Q: What does PET-OMat-S (machine-learned potential) give for Ta$_2$VFe (P4/mmm) (remark: without LO-TO splitting)?
A: The highest Γ-point phonon frequency is 278 cm-1.

Task: estimate the PET-MAD-S 1.6 (machine-learned potential) result for ScPdIn$_2$ (C2/m) (remark: without LO-TO splitting).
Answer: highest Γ-point phonon frequency 193 cm-1

Task: estimate the PET-MAD-S 1.6 (machine-learned potential) result for CaScTaIr$_2$ (I$\bar{4}$m2) (remark: without LO-TO splitting).
Answer: highest Γ-point phonon frequency 272 cm-1

Q: What does MACE-MPA-0 (machine-learned potential) give for Ca$_2$NiCu (R3m) (remark: without LO-TO splitting)?
A: The highest Γ-point phonon frequency is 221 cm-1.

Task: estimate the DFT (PBEsol) result for InGa$_2$As$_2$Sb (I$\bar{4}$m2) (remark: without LO-TO splitting).
Answer: highest Γ-point phonon frequency 237 cm-1

Q: What does PET-OMat-S (machine-learned potential) give for MgPdAuZn (F-43m) (remark: without LO-TO splitting)?
A: The highest Γ-point phonon frequency is 255 cm-1.

Q: What does MACE-MPA-0 (machine-learned potential) give for Y6MnSn2 (P-62m) (remark: without LO-TO splitting)?
A: The highest Γ-point phonon frequency is 157 cm-1.

Task: estimate the MACE-MPA-0 (machine-learned potential) result for PdNiAuIn$_2$ (P3m1) (remark: without LO-TO splitting).
Answer: highest Γ-point phonon frequency 198 cm-1

Q: What does Stillinger-Weber (force field) give for ordered Cd$_{0.6}$Hg$_{0.4}$Te (Imm2) (remark: without LO-TO splitting)?
A: The highest Γ-point phonon frequency is 200 cm-1.

Q: What does DFT (PBEsol) give for Cs$_2$CaSe$_2$ (Ibam) (remark: without LO-TO splitting)?
A: The highest Γ-point phonon frequency is 272 cm-1.

Task: estimate the PET-OMat-S (machine-learned potential) result for Rh$_5$Sn (C2/m) (remark: without LO-TO splitting).
Answer: highest Γ-point phonon frequency 213 cm-1

Q: What does DFT (PBEsol) give for rhombohedral CaSnN2 (R-3m) (remark: without LO-TO splitting)?
A: The highest Γ-point phonon frequency is 559 cm-1.

Q: What does MACE-MPA-0 (machine-learned potential) give for Ba2Sn3O8 (C2/m) (remark: without LO-TO splitting)?
A: The highest Γ-point phonon frequency is 567 cm-1.

Task: estimate the DFT (PBEsol) result for CaMg5P4 (P-3m1) (remark: without LO-TO splitting).
Answer: highest Γ-point phonon frequency 343 cm-1

Task: estimate the PET-OMat-S (machine-learned potential) result for Ba2SrGe6 (Immm) (remark: without LO-TO splitting).
Answer: highest Γ-point phonon frequency 251 cm-1

Task: estimate the DFT (PBEsol) result for RbMgSb (P4/nmm) (remark: without LO-TO splitting).
Answer: highest Γ-point phonon frequency 259 cm-1

Task: estimate the PET-MAD-S 1.6 (machine-learned potential) result for Zr3Pd5 (P4/mmm) (remark: without LO-TO splitting).
Answer: highest Γ-point phonon frequency 198 cm-1

Q: What does MACE-MPA-0 (machine-learned potential) give for TaNiSi (R$\bar{3}$m) (remark: without LO-TO splitting)?
A: The highest Γ-point phonon frequency is 310 cm-1.

Task: estimate the DFT (PBEsol) result for PtPd$_3$Te$_8$ (P$\bar{3}$m1) (remark: without LO-TO splitting).
Answer: highest Γ-point phonon frequency 186 cm-1

Q: What does DFT (PBEsol) give for Ti$_6$RuCu$_5$ (Cmm2) (remark: without LO-TO splitting)?
A: The highest Γ-point phonon frequency is 303 cm-1.

Q: What does EAM (force field) give for Pt$_3$Ni$_7$ (Pmm2) (remark: without LO-TO splitting)?
A: The highest Γ-point phonon frequency is 289 cm-1.

Task: estimate the DFT (PBEsol) result for Sc6Au5Ag (Cmmm) (remark: without LO-TO splitting).
Answer: highest Γ-point phonon frequency 257 cm-1

Q: What does MACE-MPA-0 (machine-learned potential) give for BeZnTe$_2$ (Cm) (remark: without LO-TO splitting)?
A: The highest Γ-point phonon frequency is 480 cm-1.

Task: estimate the DFT-LDA result for SrCa2Al (P4/mmm) (remark: without LO-TO splitting).
Answer: highest Γ-point phonon frequency 220 cm-1